According to r2SCAN+rVV10, a surface Ti atom (bonded to 5 N, and to Co of the adsorbate; level with the adsorbate-free surface's top heavy atom) beside the adsorbed product of the step CCTBA → CO* + C11H10Co2O5* (CCTBA dissociates at its Co-C bond) on pristine TiN (100) facet (surface coverage 0.86 nm⁻²) (remark: the product may have lower forms) has a d_min(Ti–N) of 2.11 Å, a longest Ti–N bond length of 2.13 Å and a Ti–Co bond length to the adsorbate of 3.01 Å.